r2SCAN meta-GGA run on MnPd3Au6 in P-1 finished: magnetization M = 0.00 μB/atom
r2SCAN meta-GGA run on Ta3CrAl2C2 in P3m1, no. 156 finished: magnetization M = 0.29 μB/atom
r2SCAN meta-GGA run on FePd8Pt2 in C2/m finished: magnetization M = 0.60 μB/atom
r²SCAN+U+rVV10 run on KHgCo2Cl8 in P-1, no. 2 finished: magnetization M = 0.00 μB/atom